orthorhombic LaY<sub>2</sub>Cu<sub>4</sub>Ge<sub>4</sub> (No. 71) was studied in DFT (r2SCAN), where its volume equals 18.3 Å³/atom.